Al7 As3 S6 (F222, orthorhombic) by DFT-HSE06 → computed least direct gap 2.59 eV
GeAs4Te7 (P-3m1) by DFT-HSE06 → computed least direct gap 0.61 eV, computed band gap with spin-orbit coupling 0.27 eV
Gd1 Hf1 Mg1 O6 Rb3 (P-6c2, hexagonal) by r²SCANh → computed least direct gap 5.02 eV, computed band gap with spin-orbit coupling 4.99 eV, density 6.36 g/cm³, energy above competing phases 77 meV/atom
kesterite Ag2CdSnSe4 by DFT-HSE06 → computed least direct gap 0.88 eV, computed band gap with spin-orbit coupling 0.81 eV
lanthanum gold iodide LaAuI2 (C2/m, monoclinic) by DFT-HSE06 → computed least direct gap 2.02 eV, computed band gap with spin-orbit coupling 1.76 eV
thallium lead sulfide Tl2Pb2S3 (R-3m, rhombohedral) by rev-vdW-DF2 → computed least direct gap 0.31 eV
NaCu2SbSe4 (I-42m) by DFT-HSE06 → computed least direct gap 1.15 eV, computed band gap with spin-orbit coupling 1.09 eV, density 4.77 g/cm³, energy above competing phases 18 meV/atom
Al1 Ba3 H1 O4 (Pnma, orthorhombic) by DFT-HSE06 → computed least direct gap 5.30 eV